Calculated properties

r²SCAN+rVV10 predicts that Gd-doped wurtzite Al0.67Sc0.33N with Gd on 16.7% of cation sites (stress-free, one quasi-random Al24Sc16Gd8N48 cell, uniform polarization reversal through the layered hexagonal structure) (remark: this method missed its lab check; real films switch at far lower fields) has a homogeneous-switching coercive field from the path's steepest slope, forward of 13.2 MV/cm and an intrinsic Ec from the steepest slope of the path (backward) of 14.0 MV/cm.

r²SCAN predicts that wurtzite GaN with Gd on 16.7% of the cation sites (stress-free, one quasi-random Ga40Gd8N48 cell, uniform polarization reversal through the layered hexagonal structure) (remark: the same calculation in r2SCAN+rVV10 missed its lab check; real films switch at far lower fields) has a homogeneous-switching coercive field from the path's steepest slope, forward of 30.5 MV/cm and an intrinsic Ec from the steepest slope of the path (backward) of 30.0 MV/cm.

LDA gives polar orthorhombic (Pca21) Hf0.5Zr0.5O2 with Y on 3.12% of the cation sites and Ta on 3.12% of the cation sites (stress-free, one quasi-random Hf15Zr15YTaO64 cell, uniform polarization reversal with oxygen crossing the cation planes, through Pbcm) (remark: the same calculation in r2SCAN+rVV10 missed its lab check; real films switch at far lower fields) a homogeneous-switching coercive field from the path's steepest slope, forward of 17.5 MV/cm and an intrinsic Ec from the steepest slope of the path (backward) of 18.1 MV/cm.

r²SCAN+rVV10 predicts that polar orthorhombic (Pca21) Hf0.5Zr0.5O2 with Gd on 6.25% of the cation sites and compensating vacancies on 1.56% of the O sites ((111) film at +1% biaxial strain, one quasi-random Hf15Zr15Gd2O63 cell, uniform polarization reversal through the tetragonal structure) (remark: this method missed its lab check; the tetragonal structure is distorted; real films switch at far lower fields) has a homogeneous-switching coercive field from the path's steepest slope, forward of 10.6 MV/cm and an intrinsic Ec from the steepest slope of the path (backward) of 7.9 MV/cm.

GGA-PBEsol gives ZrO2 in space group Pca2₁ (No. 29) ((111) film at +1% biaxial strain, uniform polarization reversal through the tetragonal structure) (remark: the same calculation in r2SCAN+rVV10 missed its lab check; real films switch at far lower fields) a homogeneous-switching coercive field from the path's steepest slope, forward of 10.0 MV/cm and an intrinsic Ec from the steepest slope of the path (backward) of 10.5 MV/cm.

r²SCAN+rVV10 predicts that Yb-doped wurtzite AlN with Yb on 25% of cation sites (stress-free, one quasi-random Al36Yb12N48 cell, uniform polarization reversal through the layered hexagonal structure) (remark: this method missed its lab check; real films switch at far lower fields) has a homogeneous-switching coercive field from the path's steepest slope, forward of 24.6 MV/cm and an intrinsic Ec from the steepest slope of the path (backward) of 22.7 MV/cm.

r²SCAN+rVV10 predicts that Pca2₁ ZrO2 with 9.38% Pb on cation sites, compensated by vacancies on 4.69% of O sites (stress-free, one quasi-random Zr29Pb3O61 cell, uniform polarization reversal with oxygen crossing the cation planes, through Pbcm) (remark: this method missed its lab check; real films switch at far lower fields) has a homogeneous-switching coercive field from the path's steepest slope, forward of 12.1 MV/cm and an intrinsic Ec from the steepest slope of the path (backward) of 13.3 MV/cm.

r²SCAN gives Ga-doped wurtzite AlN with Ga on 66.7% of cation sites (stress-free, one quasi-random Ga32Al16N48 cell, uniform polarization reversal through the layered hexagonal structure) (remark: the same calculation in r2SCAN+rVV10 missed its lab check; real films switch at far lower fields) a homogeneous-switching coercive field from the path's steepest slope, forward of 43.6 MV/cm and an intrinsic Ec from the steepest slope of the path (backward) of 43.5 MV/cm.

GGA-PBEsol predicts that Pca2₁ Hf0.5Zr0.5O2 with 3.12% Mg on cation sites, compensated by vacancies on 1.56% of O sites ((111) film at +2% biaxial strain, one quasi-random Zr16Hf15MgO63 cell, uniform polarization reversal through the tetragonal structure) (remark: the same calculation in r2SCAN+rVV10 missed its lab check; real films switch at far lower fields) has a homogeneous-switching coercive field from the path's steepest slope, forward of 9.1 MV/cm and an intrinsic Ec from the steepest slope of the path (backward) of 5.5 MV/cm.

LDA gives Sr-doped wurtzite ZnO with Sr on 8.33% of cation sites (stress-free, one quasi-random Zn44Sr4O48 cell, uniform polarization reversal through the layered hexagonal structure) (remark: the same calculation in r2SCAN+rVV10 missed its lab check; real films switch at far lower fields) a homogeneous-switching coercive field from the path's steepest slope, forward of 20.0 MV/cm and an intrinsic Ec from the steepest slope of the path (backward) of 20.6 MV/cm.

r²SCAN+rVV10 predicts that o-HfO2 (Pca2₁, polar) with 1.56% of O sites vacant and uncompensated ((111) film at +2% biaxial strain, Hf32O63 cell, uniform polarization reversal with the polar and spacer layers swapping roles) (remark: this method missed its lab check; another path to the same state is lower; real films switch at far lower fields) has a homogeneous-switching coercive field from the path's steepest slope, forward of 15.2 MV/cm and an intrinsic Ec from the steepest slope of the path (backward) of 14.3 MV/cm.

LDA predicts that polar orthorhombic (Pca21) HfO2 with Nb on 3.12% of the cation sites and N on 1.56% of the anion sites (stress-free, one quasi-random Hf31NbO63N cell, uniform polarization reversal with the polar and spacer layers swapping roles) (remark: the same calculation in r2SCAN+rVV10 missed its lab check; another path to the same state is lower; real films switch at far lower fields) has a homogeneous-switching coercive field from the path's steepest slope, forward of 21.2 MV/cm and an intrinsic Ec from the steepest slope of the path (backward) of 21.3 MV/cm.